Calculated properties

Crystal	Space group	Case	Functional	Result	measured
NbAlN2	P3m1	on the lattice of NbVN2	PBEsol	DOS within ~0.2 eV of E_F 0.507 states/eV per atom; average Fermi velocity 2.939 10⁵ m/s	-
rhombohedral CoRh	R-3m, no. 166	uniaxial [0001] strain of -0.8%	PBEsol	DOS within ~0.2 eV of E_F 1.534 states/eV per atom; average Fermi velocity 3.612 10⁵ m/s; spin polarization near E_F -14.25 %; max. atomic spin moment m_s 1.689 μ_B; E_strain 1.106 meV atom⁻¹; σ (uniaxial, tension positive) -3.166 GPa	-
orthorhombic VNbO4	Cmmm, no. 65	uniaxial [001] strain of +2.25%	WC	DOS within ~0.2 eV of E_F 0.662 states/eV per atom; spin polarization near E_F 92.82 %; max. atomic spin moment m_s 1.392 μ_B	-
trigonal In3NPAs	P3m1, no. 156	-	TPSS	DOS within ~0.2 eV of E_F 0.107 states/eV per atom	-
hexagonal TaN	P63/mmc, no. 194	-	PBE	DOS within ~0.2 eV of E_F 0.169 states/eV per atom; isotropic shear modulus μ (Hill approximation) 215.3 GPa; Young's modulus (Voigt–Reuss–Hill average) 532.6 GPa; elastic stiffness coefficient c11 639.0 GPa; elastic stiffness coefficient c12 222.1 GPa; elastic stiffness coefficient c13 170.5 GPa	TaN (ε, P-62m): Young's modulus 575.65 GPa (293 K)
alpha-Ti	-	ε_biax = +2.4% in the (0001) plane, all other strains zero	PBEsol	DOS within ~0.2 eV of E_F 1.104 states/eV per atom; E_strain 13.43 meV atom⁻¹; average in-plane normal stress (+ tensile, − compressive) 5.955 GPa	-
Si5C4Ge	P3m1	at 4 GPa	LDA	DOS within ~0.2 eV of E_F 0.194 states/eV per atom	-
hexagonal MoTiN2	P-6m2, no. 187	lattice parameters set to HfMoN2 values	PBE	DOS within ~0.2 eV of E_F 0.702 states/eV per atom; average Fermi velocity 2.251 10⁵ m/s; unscreened plasma energy averaged over polarisation directions 3.339 eV; ω_p (basal plane) 3.515 eV; unscreened plasma frequency along c 2.956 eV; orientation-averaged ρλ product 10.35 10⁻¹⁶ Ω m²	-